{"formula": "(11-20)-oriented Mo4GaGeC2 surface", "sg": "P-6m2", "case": "7.7 Å film", "xc": "PBEsol", "electronic density of states near the Fermi level (within about 0.2 eV) [states/eV per atom]": 0.613}
{"formula": "(001)-oriented Mg2Y6C surface", "sg": "C2/m", "case": "22.7 Å film", "xc": "r²SCAN", "electronic density of states near the Fermi level (within about 0.2 eV) [states/eV per atom]": 1.022}
{"formula": "(010)-oriented LaAu3Ge surface", "sg": "Cm", "case": "13.0 Å film", "xc": "v2-sregTM", "electronic density of states near the Fermi level (within about 0.2 eV) [states/eV per atom]": 0.461}
{"formula": "IrB (iridium monoboride)", "sg": "P4/nmm", "case": "(100) slab, 17.1 Å film", "xc": "r2SCAN+SOC", "electronic density of states near the Fermi level (within about 0.2 eV) [states/eV per atom]": 0.348}
{"formula": "(100)-oriented Ti3In surface", "sg": "I4/mmm", "case": "6.0 Å film", "xc": "PBEsol", "electronic density of states near the Fermi level (within about 0.2 eV) [states/eV per atom]": 1.650}
{"formula": "(11-20)-oriented Mn4ZnGaC2 surface", "sg": "P-6m2", "case": "5.7 Å film", "xc": "BEEF-vdW", "electronic density of states near the Fermi level (within about 0.2 eV) [states/eV per atom]": 0.505, "spin polarization P close to the Fermi level [%]": -6.25, "max. atomic spin moment ms [μ_B]": 2.719}
{"formula": "Ba2CuN2", "sg": "I4/mmm", "xc": "PBEsol", "electronic density of states near the Fermi level (within about 0.2 eV) [states/eV per atom]": 0.683}
{"formula": "(110)-oriented RhAg3Zn4 surface", "sg": "P4/mmm", "case": "6.5 Å film", "xc": "r²SCAN", "remark": "doubtful", "electronic density of states near the Fermi level (within about 0.2 eV) [states/eV per atom]": 0.305}
{"formula": "Au9Sn", "sg": "C2/m", "xc": "PBEsol", "electronic density of states near the Fermi level (within about 0.2 eV) [states/eV per atom]": 0.300, "Voigt–Reuss–Hill shear modulus [GPa]": 16.90, "Young's modulus (Voigt–Reuss–Hill average) [GPa]": 48.90, "Hill-averaged Poisson ratio": 0.447, "longitudinal acoustic velocity (polycrystalline average) [km/s]": 3.143, "transverse wave speed cT in a polycrystalline solid [km/s]": 0.972}
{"formula": "(010)-oriented W2NiB2 surface", "sg": "Immm", "case": "6.8 Å film", "xc": "PBEsol", "remark": "doubtful", "electronic density of states near the Fermi level (within about 0.2 eV) [states/eV per atom]": 0.344}
{"formula": "(10-10)-oriented Ni2AgIn surface", "sg": "P-3m1", "case": "14.6 Å film", "xc": "LDA", "electronic density of states near the Fermi level (within about 0.2 eV) [states/eV per atom]": 0.720}
{"formula": "(11-20)-oriented KPrO2 surface", "sg": "R-3m", "case": "3.6 Å film", "xc": "PBEsol", "electronic density of states near the Fermi level (within about 0.2 eV) [states/eV per atom]": 1.527, "spin polarization P close to the Fermi level [%]": 94.51}
{"formula": "(100)-oriented IrPtNi2Al4 surface", "sg": "I4mm", "case": "6.1 Å film", "xc": "r²SCAN", "electronic density of states near the Fermi level (within about 0.2 eV) [states/eV per atom]": 0.483}
{"formula": "Sc2O", "case": "(101) thin film, about 12 Å thick", "xc": "MS-B86bl", "electronic density of states near the Fermi level (within about 0.2 eV) [states/eV per atom]": 0.789}
{"formula": "BaSrZn2Sn2", "sg": "P-3m1", "xc": "optPBE-vdW", "electronic density of states near the Fermi level (within about 0.2 eV) [states/eV per atom]": 0.250}
{"formula": "TiPdP", "case": "(001) thin film, about 11 Å thick (on the ordered crystal's own axes), with Hf for the outermost Ti", "xc": "optB86b-vdW", "electronic density of states near the Fermi level (within about 0.2 eV) [states/eV per atom]": 0.713}